Computed values

Formula & Symmetry & Theory & Result & measured \\
\hline
SnAlK & P6$_{3}$/mmc & r²SCAN & volume 33.9 Å³/atom & - \\
TiMo2C2 & P-3m1 & GGA-PBEsol & formation energy -0.53 eV/atom & - \\
HgRb$_{2}$S$_{2}$ & I4/mmm & r2SCAN+rVV10 & lowest optical vibration at Γ 19 cm⁻¹; highest vibration at Γ, with the longitudinal shift 408 cm⁻¹ & - \\
cesium cadmium fluoride & P6₃/mmc & HSE06 & calculated least direct gap 6.17 eV & - \\
LuNiGa4 & Cmcm & r²SCAN & volume 16.3 Å³/atom & - \\
Sn$_{2}$InCl$_{5}$ & P2$_{1}$/c & r²SCAN & density 3.76 g/cm³; energy above competing phases 20 meV/atom; cohesive energy 3.03 eV/atom & - \\
CaH2 & P63/mmc & HSE06+D3 & calculated band gap 0.00 eV & - \\
BeLaN$_{2}$ & C2/m & r²SCAN & volume 13.1 Å³/atom & - \\
La$_{2}$H$_{5}$ & R$\bar{3}$m & r2SCAN+rVV10 & density 5.35 g/cm³; energy above competing phases 9 meV/atom; cohesive energy 3.61 eV/atom; states at Fermi level 0.16 per eV per atom & - \\
LuCsF$_{4}$ & Cmcm & PBEsol, on the structure from r2SCAN & electronic permittivity in PBEsol 2.16 & - \\
Nb$_{3}$TeBr$_{7}$ & P3m1 & r2SCAN+rVV10 with independent particles and G0W0's gap & electronic permittivity by independent particles 7.16; spread of the onset of absorption between polarisations 0.04 eV & - \\
thallium bismuth sulfide (TlBiS$_{2}$) & P6$_{3}$/mmc & optB86b-vdW & calculated band gap 0.51 eV & TlBiS2 (R-3m): band gap = 0.4 eV \\